DFT results

According to PBEsol on HSE06 geometries, Mn on Ge's site in diamond-cubic Ge (Fd-3m) (at the measured lattice, charge -1, spin 2, about Cs symmetry, nucleus: Ge with 4 Ge at 2.43 to 2.45 Å, 4.04 Å from the atom with the most spin) (remark: the isotropic part lacks core polarization) has an isotropic ⁷³Ge hyperfine constant of -5.01 MHz and a ⁷³Ge anisotropic hf coupling A_aniso (A∥ = A_iso + 2A_aniso) of -0.16 MHz.